Simulation summary

1. gallium zinc oxide (amorphous, 5 Ga per 1 Zn), Ga atom (bonded to 4 O; 3.09 Å from the defect) at an O vacancy (charge +2; the missing O was bonded to 3 Ga; nearest metals Ga at 2.2 Å, Ga at 2.4 Å, Ga at 2.5 Å, Ga at 2.5 Å and Ga at 2.8 Å): r2SCAN meta-GGA (remark: not checked against measurements; a learned potential made the glass; includes a lasting rearrangement of the glass; without the cell's charged background, about 0.2 eV higher per unit of positive charge; with the core hole its sign may differ) initial-state ΔBE(Ga 1s) vs. the Ga mean in the defect-free film 0.39 eV, Ga 1s binding energy shift in the initial-state approximation, relative to the same atom without the defect 0.23 eV
2. In-Ga-Zn oxide (amorphous, 2:3:1 metal atomic ratio), Ga atom (bonded to 4 O; to 5 O without the defect; 2.40 Å from the defect) at an O vacancy (charge 0; the missing O was bonded to 1 In and 2 Ga; nearest metals In at 1.3 Å, Ga at 1.8 Å, Ga at 2.4 Å, In at 3.3 Å and Zn at 3.5 Å): r2SCAN meta-GGA (remark: not checked against measurements; a learned potential made the glass; with the core hole its sign may differ) initial-state ΔBE(Ga 1s) vs. the Ga mean in the defect-free film -0.01 eV, Ga 1s binding energy shift in the initial-state approximation, relative to the same atom without the defect 0.36 eV
3. gallium zinc oxide (amorphous, 1 Ga per 1 Zn), Ga atom (bonded to 4 O; 3.46 Å from the defect) at an O vacancy (charge +2; the missing O was bonded to 2 Ga and 2 Zn; nearest metals Ga at 1.8 Å, Ga at 2.0 Å, Zn at 2.1 Å, Zn at 2.6 Å and Zn at 3.4 Å): r2SCAN meta-GGA (remark: not checked against measurements; a learned potential made the glass; without the cell's charged background, about 0.2 eV higher per unit of positive charge; with the core hole its sign may differ) initial-state ΔBE(Ga 1s) vs. the Ga mean in the defect-free film 0.23 eV, Ga 1s binding energy shift in the initial-state approximation, relative to the same atom without the defect 0.21 eV